Simulation summary

[GGA-PBE] ferroelectric LiTaO3 (R3c, rhombohedral), +1% biaxial (0001) strain at constant perpendicular cell length: strain energy = 1.457 meV atom⁻¹, direction-averaged in-plane stress σip (positive for tension) = 2.562 GPa
[GGA-PBE] Al1 N6 Sc5 (P-3m1, trigonal) (remark: doubtful: it includes the strain energy of another functional's geometry): formation energy per atom = -1.79 eV per atom
[PET-OMAD-S (machine-learned potential)] N2 Ta1 V1 (Pmm2, orthorhombic) (remark: without LO-TO splitting): highest Γ-point phonon frequency = 626 cm⁻¹
[TPSS] KMgYN2 (P-4m2), at 4 GPa: average volume per atom = 20.1 Å³ per atom
[rev-vdW-DF2] ordered Sn0.5Ge0.5Te (Pmn21, orthorhombic): average volume per atom = 30.0 Å³ per atom
[SevenNet-l3i5 (machine-learned potential)] Al2 Co3 Ir3 (P-6m2, hexagonal): formation energy per atom = -0.30 eV per atom
[LDA] Hf3Se4Te2 (P3m1): formation energy per atom = -1.16 eV per atom
[GGA-PBEsol] Sc3GaO6 (R3), +1.5% biaxial strain in the (11-20) plane: average volume per atom = 11.3 Å³ per atom
[PBE+D2] I2 Mn1, isolated sheet (remark: not the ground state): magnetization M = 1.67 Bohr magnetons per atom
[GGA-PBE] tetragonal CuMnAs (P4/nmm, tetragonal), +3% biaxial (001) strain at constant perpendicular cell length: magnetization M = 0.00 Bohr magnetons per atom
[vdW-DF-cx] cubic BaZrO3 (Pm-3m, cubic), ε = -2.4% along [110], all other strain components zero (remark: doubtful): hole effective mass (harmonic mean over directions) = 1.164 m₀
[LAK] NaCl-type GaN: K0 = 184 GPa; vs observed: bulk modulus 208 GPa (NaCl type, bulk material, high-pressure phase, high-pressure X-ray diffraction)
[HSE06@PBE] W3MoS8, sheet, -2% uniaxial strain in its plane, at right angles to a shortest lattice vector: ionization potential (IP) = 5.89 eV
[PBE+D2] Ga5Al3Se8 (P3m1) (remark: doubtful: it includes the strain energy of another functional's geometry): formation energy per atom = -0.63 eV per atom
[rVV10] ordered Sc0.6In0.4N (I4/mmm, tetragonal), +2.25% strain applied along the [001] axis: computed minimum vertical band gap = 0.627 eV
[rigid-ion Morse (force field)] Ba2 O6 Sn1 Ti1 (Fm-3m, cubic): average volume per atom = 13.4 Å³ per atom
[revTPSS] Co1 Ni1 (Pm-3m, cubic): magnetization M = 1.18 Bohr magnetons per atom; vs observed: Co0.5Ni0.5 (alloy, Fm-3m): saturation moment per atom 1.14 μB
[PET-OMAD-S (machine-learned potential)] OsAl2 (I4/mmm), -0.8% biaxial strain in the (001) plane: lowest q = 0 optical phonon frequency ν_opt (minus sign if imaginary) = 243.9 cm⁻¹
[GGA-PBEsol] AlB2-type TaB2, +1.5% (0001) biaxial strain: DOS within ~0.2 eV of EF = 0.319 states/eV per atom, average electron speed at the Fermi level = 8.876 10⁵ m/s, strain energy = 6.770 meV atom⁻¹, direction-averaged in-plane stress σip (positive for tension) = 8.164 GPa
[GGA-PBEsol] Ag1 Al1 Cu1 (P3m1, trigonal), +2.4% strain applied along the [0001] axis: DOS within ~0.2 eV of EF = 0.306 states/eV per atom, average electron speed at the Fermi level = 9.344 10⁵ m/s, uniaxial tensile stress (negative in compression) = 3.735 GPa
[SevenNet-0 (machine-learned potential)] Co2 Ti1 V1 (Pmm2, orthorhombic): modulus of rigidity (Hill average) = 32.52 GPa, Hill Young's modulus EH = 91.20 GPa, Poisson's ratio νH in the Hill approximation = 0.402, vL (polycrystal) = 5.254 km s⁻¹, polycrystalline transverse sound velocity = 2.126 km s⁻¹, elastic-constant Debye temperature TD = 308.8 K
[GGA-PBE] YInTe2Cl2, sheet, +2.4% biaxial strain in its plane: computed minimum vertical band gap = 1.875 eV
[PET-OMat-S (machine-learned potential)] ordered Cd0.2Mg0.8O (I-4m2, tetragonal), -0.8% (001) biaxial strain: strain energy = 0.532 meV atom⁻¹, direction-averaged in-plane stress σip (positive for tension) = -0.816 GPa
[GGA-PBEsol] Mg5 O6 Zn1 (C2/m, monoclinic): average electron effective mass = 0.33 m₀